Simulation summary

r²SCAN predicts that the (110) surface plane of CuSi2P3 [Cc, no. 9] (top layer Cu, then P and Cu, from the bulk band edges) has a VBM depth below vacuum of 4.6 eV. HSE06 predicts that the (211) surface plane of Na4Ga3Ge3O12Br [P-43n, no. 218] (top layer O (out of NaGaGeO2), then half a plane of Na, half a plane of O and GaGe, from the bulk band edges) has a VBM depth below vacuum of 8.4 eV. HSE06 gives the (001) surface plane of Sr5Sb3F [I4/mcm, no. 140] (top layer half a plane of SbF, then 2 Sr, from the bulk band edges) a VBM depth below vacuum of 4.1 eV. HSE06 predicts that the (001) surface plane of C3H6KO7P [P212121, no. 19] (top layer H, then half a plane of H, O (out of CO), H, C (out of CO), half a plane of H and CP, from the bulk band edges) has a VBM depth below vacuum of 6.9 eV. HSE06 gives the (01-12) surface plane of CdGeO3 ilmenite (top layer O, then CdO, from the bulk band edges) a VBM depth below vacuum of 7.7 eV. HSE06 predicts that the (20-1) surface plane of NaCu2(SeO4)2(OH)2 [C2/m, no. 12] (top layer O, then O, Se and H, from the bulk band edges) has a VBM depth below vacuum of 9.9 eV. r²SCAN predicts that the (20-1) surface plane of K3HSe2O8 [C2/c, no. 15] (top layer half a plane of H, then O, from the bulk band edges) has a VBM depth below vacuum of 7.5 eV. r2SCAN+rVV10 gives the (100) surface plane of K(NH3)2NH2 [C2221, no. 20] (top layer 2 H, then 2 H, N, 2 H, 2 N, 2 H and 2 K, from the bulk band edges) a VBM depth below vacuum of 4.5 eV. r²SCAN gives the (011) surface of Na2Pd3O4 [Immm] (ending in half a plane of Pd over O, from the bulk band edges) a VBM depth below vacuum of 4.0 eV. r²SCAN predicts that the (121) surface plane of Ba3Si2B6O16 [P-1, no. 2] (top layer O, then O and SiB2O5, from the bulk band edges) has a VBM depth below vacuum of 6.8 eV. HSE06 gives the (100) surface plane of YZr2F11 [Ibam, no. 72] (top layer F (out of ZrF), then 2 F, Zr (out of ZrF) and 2 F, from the bulk band edges) a VBM depth below vacuum of 12.5 eV. r²SCAN gives the (101) surface plane of NbN [I41md, no. 109] (top layer N, then Nb, from the bulk band edges) a VBM depth below vacuum of 4.6 eV. HSE06 predicts that the (011) surface plane of Ir3Si5 [P21/c, no. 14] (top layer Si, then half a plane of Si, half a plane of Ir4Si2, Ir, half a plane of Si, Si, Si and IrSi, from the bulk band edges) has a VBM depth below vacuum of 5.2 eV. r²SCAN gives the (110) surface plane of HfTi2Ni4Sb4 [I-42m, no. 121] (top layer HfNi2Sb2, then Ni, from the bulk band edges) a VBM depth below vacuum of 4.7 eV. HSE06 gives the (001) surface of Ca2V2O7 [P-1] (ending in O over O and O, from the bulk band edges) a VBM depth below vacuum of 9.3 eV. r²SCAN predicts that the (100) surface plane of BaZnPF [P4/nmm, no. 129] (top layer BaZnPF, then BaZnPF, from the bulk band edges) has a VBM depth below vacuum of 3.6 eV. r²SCAN predicts that the (011) surface plane of AgAlSeS [I212121, no. 24] (top layer Ag, then Se, from the bulk band edges) has a VBM depth below vacuum of 5.9 eV. r2SCAN+rVV10 predicts that the (101) surface plane of Mg2HgCdSe4 [I-42m, no. 121] (top layer half a plane of Se, then Mg, Se and Cd, from the bulk band edges) has a VBM depth below vacuum of 6.2 eV. HSE06 gives the (210) surface plane of Mn3SiO4F2 [Pnma, no. 62] (top layer Mn, then F (out of OF), O (out of OF) and MnSiO2, from the bulk band edges) a VBM depth below vacuum of 5.7 eV. r²SCAN gives the (10-10) surface of Ba3CdTa2O9 [P-3m1] (ending in half a plane of BaCdO over 2 O, from the bulk band edges) a VBM depth below vacuum of 5.1 eV. r²SCAN gives the (110) surface plane of ZnAl4O7 [C2/c, no. 15] (top layer O, then Al, from the bulk band edges) a VBM depth below vacuum of 7.2 eV. HSE06 predicts that the (10-11) surface plane of Ba4ZrO6 [R-3c, no. 167] (top layer O, then Ba, from the bulk band edges) has a VBM depth below vacuum of 4.0 eV. r²SCAN gives the (311) surface plane of half-Heusler ErPtSb (top layer Er, then Sb, from the bulk band edges) (remark: 4f levels left out) a VBM depth below vacuum of 2.9 eV. r2SCAN+rVV10 predicts that the (001) surface plane of C14H10AgN5O3S2 [P2/c, no. 13] (top layer O, then AgNO, from the bulk band edges) has a VBM depth below vacuum of 7.1 eV.